Rh2Ir3Pt3 (space group C222) | r2SCAN+SOC | calculated band gap 0.00 eV
Ba2PbF6 (space group Immm), (001) surface, 6.4 Å film | vdW-DF (remark: doubtful) | calculated band gap 5.01 eV
Ti2TaSb (space group P4/mmm) | r2SCAN | calculated band gap 0.00 eV
Nb6AlSn (space group Pm-3) | OFR2 | calculated band gap 0.00 eV
MgAl2B6 (space group P6/mmm), (10-10) surface, 4.5 Å film | PBEsol | calculated band gap 0.00 eV
Ti5Al (space group Cmmm) | HSE06 | calculated band gap 0.00 eV
LaNiSi2, (11-20) film, about 8 Å thick (on the ordered crystal's own axes), with Y for the outermost La | r2SCAN | calculated band gap 0.00 eV
BaSr8MgLa2 (space group Imm2) | r2SCAN+SOC | calculated band gap 0.00 eV
CoCrP2 (space group P2_1/m) | HSE03 | calculated band gap 0.00 eV
ScLiHfSe4 (space group Imma) | LAK | calculated band gap 1.38 eV
NiB (110) surface (space group I4_1/amd), 5.2 Å film | TM | calculated band gap 0.00 eV; vs expt.: bulk NiB (Cmcm): band gap 0 eV (metallic, no gap)
Rb2AgRhCl6 (110) surface (space group Fm-3m), 7.0 Å film | HSE12s | calculated band gap 2.65 eV
AlBNP (11-20) surface (space group P3m1), 6.3 Å film | HSE06 | calculated band gap 2.76 eV
Ca2Pt2Ge (space group Fdd2), (100) surface, 9.7 Å film | r2SCAN | calculated band gap 0.00 eV
MgCu3Zn2 (space group P6_3/mmc) | HSE03 | calculated band gap 0.00 eV
Pb2Sn2HgS5 (010) surface (space group Cm), 8.3 Å film | HISS+SOC | calculated band gap 1.91 eV